DFT results

Task: estimate the DFT (r2SCAN) result for the (10-10) surface of Nb2RhAl3 (P63/mmc) (9.0 Å film).
Answer: γ_surf 1.99 J/m^2

Task: estimate the DFT (r2SCAN) result for a (0 1 0) slab of monoclinic Sc₂Te₃ (scandium sesquitelluride) (C2/m) (6.1 Å slab).
Answer: γ_surf 0.42 J/m^2

Q: What does SOGGA give for the (010) surface of Rh6CuAl5 (Cmmm) (18.8 Å film) (remark: doubtful: it includes the strain energy of another functional's geometry)?
A: The γ_surf is 2.49 J/m^2.

Q: What does hybrid DFT (HSE06) give for the (010) surface of Y6Rh5Cu (Cmmm) (14.3 Å film) (remark: doubtful: it includes the strain energy of another functional's geometry)?
A: The γ_surf is 1.30 J/m^2.

Task: estimate the SevenNet-l3i5 (machine-learned potential) result for monoclinic Rh₄Co(0 0 1) (C2/m) (16.8 Å slab).
Answer: γ_surf 1.58 J/m^2

Task: estimate the DFT (PBEsol) result for the (100) surface of ScRu4Sn3 (I4/mmm) (6.7 Å film).
Answer: γ_surf 1.77 J/m^2

Task: estimate the DFT (PBEsol) result for the (10-10) surface of Hf4In2BN (P-3m1) (5.8 Å film).
Answer: γ_surf 2.20 J/m^2

Task: estimate the hybrid DFT (HSE06) result for a (1 1 0) slab of monoclinic CoPS (cobalt phosphosulphide) (P2₁/c) (11.3 Å slab) (remark: doubtful: it includes the strain energy of another functional's geometry).
Answer: γ_surf 1.98 J/m^2

Task: estimate the PET-OMat-S (machine-learned potential) result for tetragonal La₄Sc(1 0 1) (I4/mmm) (7.2 Å slab).
Answer: γ_surf 0.78 J/m^2

Task: estimate the r2SCAN+SOC result for orthorhombic Rh₅Al(1 0 0) (Cmmm) (11.3 Å slab) (remark: doubtful: it includes the strain energy of another functional's geometry).
Answer: γ_surf 2.46 J/m^2

Task: estimate the DFT (PBEsol) result for a (1 1 0) slab of tetragonal ZrGeO₄ (zirconium orthogermanate) (I4₁/amd) (11.9 Å slab).
Answer: γ_surf 1.14 J/m^2

Task: estimate the LDA (VWN) result for orthorhombic Ir₂Ni(1 0 0) (Immm) (12.1 Å slab) (remark: doubtful: it includes the strain energy of another functional's geometry).
Answer: γ_surf 3.29 J/m^2

Q: What does hybrid DFT (HSE06) give for hexagonal Nb₄AuSiC₂(112̄0) (P6̄m2) (4.8 Å slab) (remark: doubtful: it includes the strain energy of another functional's geometry)?
A: The γ_surf is 2.41 J/m^2.

Q: What does r2SCAN+D3(BJ) give for the (010) surface of Hf4NbC2N3 (Cm) (6.8 Å film)?
A: The γ_surf is 2.03 J/m^2.

Task: estimate the MS0 result for monoclinic LiAuS₂(1 0 0) (C2/m) (16.8 Å slab).
Answer: γ_surf 0.19 J/m^2

Task: estimate the r2SCAN+rVV10 result for monoclinic K₂CaSn₂S₄(0 1 0) (C2/m) (6.0 Å slab).
Answer: γ_surf 0.48 J/m^2

Q: What does HISS give for orthorhombic Cs₃VO₂S₂(1 0 0) (Imm2) (6.5 Å slab) (remark: doubtful: it includes the strain energy of another functional's geometry)?
A: The γ_surf is 0.05 J/m^2.

Q: What does hybrid DFT (HSE06) give for trigonal AlBNP(112̄0) (P3m1) (4.7 Å slab)?
A: The γ_surf is 1.49 J/m^2.

Q: What does SevenNet-l3i5 (machine-learned potential) give for triclinic CsLiCdO₂(0 1 0) (P1̄) (5.6 Å slab)?
A: The γ_surf is 0.39 J/m^2.

Q: What does hybrid DFT (HSE06) give for tetragonal Mg₃La₄Ge(1 1 0) (P4/mmm) (5.6 Å slab) (remark: doubtful: it includes the strain energy of another functional's geometry)?
A: The γ_surf is 0.84 J/m^2.

Q: What does DFT (r2SCAN) give for tetragonal SrB₂C₂(1 0 0) (P4/mbm) (10.8 Å slab)?
A: The γ_surf is 1.88 J/m^2.

Task: estimate the MS-B86bl result for trigonal In₃AlSb₄(112̄0) (P3m1) (11.3 Å slab) (remark: doubtful: it includes the strain energy of another functional's geometry).
Answer: γ_surf 0.31 J/m^2

Task: estimate the MACE-MPA-0 (machine-learned potential) result for tetragonal CrMnAl(1 0 0) (I4mm) (4.2 Å slab).
Answer: γ_surf 2.46 J/m^2

Task: estimate the GAM result for the (110) surface of Ta8Nb3 (C2/m) (13.3 Å film) (remark: doubtful: it includes the strain energy of another functional's geometry).
Answer: γ_surf 3.26 J/m^2

Task: estimate the vdW-DF result for tetragonal Mn₂CrCGe(1 0 0) (I4/mcm) (10.4 Å slab) (remark: doubtful: it includes the strain energy of another functional's geometry).
Answer: γ_surf 1.73 J/m^2

Task: estimate the DFT (PBEsol) result for tetragonal SrPtAs(1 1 0) (I4₁md) (13.6 Å slab).
Answer: γ_surf 0.87 J/m^2

Task: estimate the PET-MAD-S 1.6 (machine-learned potential) result for monoclinic La₄BBrCl₄(0 1 0) (C2/m) (8.2 Å slab).
Answer: γ_surf 0.68 J/m^2

Task: estimate the DFT-LDA result for tetragonal Ca₃Ag₂Zn(1 1 0) (P4/mmm) (10.2 Å slab) (remark: doubtful: it includes the strain energy of another functional's geometry).
Answer: γ_surf 0.74 J/m^2

Task: estimate the DFT (PBEsol) result for trigonal MoAlN₂(112̄0) (P3m1) (4.5 Å slab).
Answer: γ_surf 1.59 J/m^2

Task: estimate the DFT (PBEsol) result for trigonal Co₂AgAl(112̄0) (P3m1) (6.7 Å slab).
Answer: γ_surf 1.58 J/m^2

Q: What does DFT (PBEsol) give for hexagonal SrCu₃Si₂(101̄0) (P6₃/mmc) (10.4 Å slab)?
A: The γ_surf is 1.40 J/m^2.

Q: What does DFT-LDA give for tetragonal Ta₂Mo(1 1 0) (I4/mmm) (4.5 Å slab) (remark: doubtful: it includes the strain energy of another functional's geometry)?
A: The γ_surf is 3.13 J/m^2.